Computed values

crystal, case, theory, remark, result
the reaction Ru(PhEt)(chd)* → Ru(cyclo[CH2CHCHCHCHCH])(PhEt)* + H* on Ru(10-15) precovered with 11.8 H per nm², "1.69 nm² cell, PhEt: ethylbenzene, chd: 1,3-cyclohexadiene", rev-vdW-DF2, "this method missed its lab check on clean surfaces' barriers; the barrier may be too low, as DFT didn't follow the whole path; any barrier to entering the layer is left out", "Ea,app (from the gas-phase reactant) -3.46 eV"
reaction Mo((CH3)3CN)2Cl2* → Mo(CH3C(CH2)(CH3)N)((CH3)3CN)Cl2* + H* on Mo(110) precovered with 9.1 NH per nm², 1.75 nm² cell, r2SCAN+rVV10//rev-vdW-DF2, "the same calculation in rev-vdW-DF2 missed its lab check on clean surfaces' barriers; the layer has a lower arrangement that the search missed; the layer rearranges into a higher form than its reference, and a lower one may exist", "Ea,app (from the gas-phase reactant) -3.08 eV; transition-state destabilization relative to the clean surface, both energies referenced to the gas (positive = less stable) 2.31 eV"